Relaxed structures from a DFT study of the reaction SiH4* + Cl* → SiH3* + HCl* on Si-terminated tetragonal MoSi2(112) precovered with 8.1 Cl per nm²

They can include metastable forms and reference structures, such as a clean host or a free molecule. Learned potentials proposed many of the starting structures, and made any amorphous part.

A slab (Cl10Mo24Si60), relaxed in rev-vdW-DF2 with the first 48 atoms held:
94
Lattice="12.8556 0 0 -3.222 9.6417 0 0 0 27.5" pbc="T T F"
Si 3.178 3.18 6
Si 9.606 3.18 6
Si -0.039 6.394 6
Si 6.389 6.394 6
Si 3.172 9.608 6
Si 9.6 9.608 6
Si 5.609 2.397 6.673
Si 12.036 2.397 6.673
Si 2.392 5.611 6.673
Si 8.82 5.611 6.673
Si -0.825 8.825 6.673
Si 5.603 8.825 6.673
Mo 1.581 1.583 7.321
Mo 8.009 1.583 7.321
Mo 4.793 4.797 7.321
Mo 11.22 4.797 7.321
Mo 1.576 8.011 7.321
Mo 8.004 8.011 7.321
Si 3.982 0.769 7.968
Si 10.41 0.769 7.968
Si 0.765 3.983 7.968
Si 7.193 3.983 7.968
Si 3.977 7.197 7.968
Si 10.404 7.197 7.968
Si 3.196 3.199 8.641
Si 9.624 3.199 8.641
Si -0.02 6.413 8.641
Si 6.407 6.413 8.641
Si 3.191 9.627 8.641
Si 9.619 9.627 8.641
Mo 5.597 2.385 9.289
Mo 12.024 2.385 9.289
Mo 2.38 5.599 9.289
Mo 8.808 5.599 9.289
Mo -0.836 8.813 9.289
Mo 5.591 8.813 9.289
Si 1.57 1.571 9.937
Si 7.997 1.571 9.937
Si 4.781 4.785 9.937
Si 11.209 4.785 9.937
Si 1.564 7.999 9.937
Si 7.992 7.999 9.937
Si 4 0.787 10.609
Si 10.428 0.787 10.609
Si 0.784 4.001 10.609
Si 7.212 4.001 10.609
Si 3.995 7.215 10.609
Si 10.423 7.215 10.609
Mo 6.413 6.405 11.212
Mo 3.2 3.194 11.269
Mo 9.61 3.178 11.27
Mo -0.05 6.396 11.282
Mo 3.19 9.615 11.268
Mo 9.613 9.627 11.261
Si 5.575 2.42 11.855
Si 11.961 2.456 11.884
Si 2.409 5.601 11.878
Si 8.817 5.628 11.887
Si -0.821 8.775 11.948
Si 5.595 8.784 11.896
Si 8.023 8.033 12.434
Si 1.731 1.616 12.498
Si 8.094 1.565 12.578
Si 4.841 4.827 12.655
Si 1.578 8.014 12.65
Si 11.228 4.817 12.781
Mo 7.225 4.044 13.121
Mo 4.03 7.2 13.12
Mo 4.021 0.804 13.231
Mo 0.821 3.97 13.171
Mo 10.452 0.689 13.273
Mo 10.328 7.294 13.277
Si 0.382 6.316 13.836
Si 3.261 3.182 13.895
Si 9.53 3.515 13.851
Si -0.114 1.558 13.986
Si 3.22 9.43 13.993
Si 6.169 2.138 14.216
Si 6.121 6.104 14.414
Si -1.485 9.583 14.371
Si 2.748 5.488 14.543
Si 8.59 5.821 14.52
Si 5.722 8.581 14.503
Si 8.78 8.789 14.647
Cl 9.865 2.029 15.4
Cl -1.087 6.706 15.376
Cl 0.117 3.141 15.52
Cl 1.641 9.365 15.567
Cl 1.98 0.28 16.448
Cl 5.622 5.439 16.359
Cl 8.976 5.369 16.541
Cl 5.265 8.872 16.537
Cl 2.257 5.597 16.584
Cl 8.576 8.755 16.706
